## the gas-phase dissociative electron attachment e⁻ + Mo(CO)5(py) → Mo(CO)4(py)⁻ + CO, py: pyridine
r2SCAN-D4//ωB97X-D3(BJ) results
remark: not checked against measurements
thermochemical onset at 0 K: 0.21 eV

## gas-phase dissociative ionization e⁻ + S(OH)(OtBu) → S(OH) + OtBu⁺ (rearranged) + 2 e⁻
CCSD(T)//ωB97X-D3(BJ) results
remark: not checked against measurements
thermochemical onset at 0 K: 8.79 eV

## the gas-phase dissociative electron attachment e⁻ + BMe2(OPh) → BMe(OPh)⁻ + CH3
ωB97M-V//ωB97X-D3(BJ) results
remark: not checked against measurements
thermochemical onset at 0 K: 4.05 eV

## gas-phase dissociative ionization e⁻ + SbMe2(OSiMe3) → SbMe2⁺ + OSiMe3 + 2 e⁻
PBE0-D3(BJ)//ωB97X-D3(BJ) results
remark: not checked against measurements
thermochemical onset at 0 K: 11.08 eV

## the gas-phase dissociative ionization e⁻ + InMe2(NMe2) → InMe2 + NMe2⁺ (rearranged) + 2 e⁻
PBE0-D3(BJ)//ωB97X-D3(BJ) results
remark: not checked against measurements
thermochemical onset at 0 K: 8.42 eV

## gas-phase dissociative electron attachment e⁻ + Ru(allyl)(CO)2 → Ru(allyl)(CO)⁻ + CO
CCSD(T)//ωB97X-D3(BJ) results
remark: not checked against measurements; a ground state's spin is unsure
thermochemical onset at 0 K: 0.75 eV

## the gas-phase dissociative electron attachment e⁻ + SbH(iPr)2 → Sb(iPr)2 + H⁻
ωB97M-V//ωB97X-D3(BJ) results
remark: not checked against measurements
thermochemical onset at 0 K: 2.06 eV

## gas-phase ion-pair formation e⁻ + TiCl3(Me-amd) → TiCl3⁻ + Me-amd⁺ (rearranged) + e⁻, Me-amd: N,N'-dimethylacetamidinato
ωB97M-V//ωB97X-D3(BJ) results
remark: not checked against measurements
thermochemical onset at 0 K: 9.35 eV

## neutral O atom loss from gas-phase MoO2Cl2(thf) on electron-impact ionization, e⁻ + MoO2Cl2(thf) → MoOCl2(thf)⁺ + O + 2 e⁻, thf: tetrahydrofuran
r2SCAN-D4//ωB97X-D3(BJ) results
remark: not checked against measurements
thermochemical onset at 0 K: 12.85 eV

## gas-phase dissociative electron attachment e⁻ + B(NH2)(NHtBu)2 → B(NHtBu)2 + NH2⁻
B2GP-PLYP-D3(BJ)//ωB97X-D3(BJ) results
remark: not checked against measurements
thermochemical onset at 0 K: 4.45 eV

## gas-phase dissociative electron attachment e⁻ + SbCl3(PMe3) → SbCl2(PMe3)⁻ + Cl
r2SCAN-D4//ωB97X-D3(BJ) results
remark: not checked against measurements
thermochemical onset at 0 K: 1.44 eV

## the gas-phase dissociative ionization e⁻ + V(NMe2)3 → V(NMe2)2 + NMe2⁺ (rearranged) + 2 e⁻
B2GP-PLYP-D3(BJ)//ωB97X-D3(BJ) results
remark: not checked against measurements
thermochemical onset at 0 K: 8.92 eV

## gas-phase dissociative ionization e⁻ + InMe(NMe2) → InMe + NMe2⁺ (rearranged) + 2 e⁻
r2SCAN-D4//ωB97X-D3(BJ) results
remark: not checked against measurements
thermochemical onset at 0 K: 7.05 eV

## gas-phase dissociative ionization e⁻ + Co(CO)(NO)(NCMe) → Co(NO)(NCMe) + CO⁺ + 2 e⁻, NCMe: acetonitrile
CCSD(T)//ωB97X-D3(BJ) results
remark: not checked against measurements; some of this molecule's thresholds have a large triples correction
thermochemical onset at 0 K: 15.38 eV

## gas-phase dissociative ionization e⁻ + MnCp(CO)(NCMe) → MnCp(NCMe) + CO⁺ + 2 e⁻, NCMe: acetonitrile
PBE0-D3(BJ)//ωB97X-D3(BJ) results
remark: not checked against measurements; a ground state's spin is unsure
thermochemical onset at 0 K: 14.26 eV

## gas-phase dissociative electron attachment e⁻ + Hf(NMe2)3(OAc) → Hf(NMe2)2(OAc)⁻ + NMe2
r2SCAN-D4//ωB97X-D3(BJ) results
remark: not checked against measurements
thermochemical onset at 0 K: 3.70 eV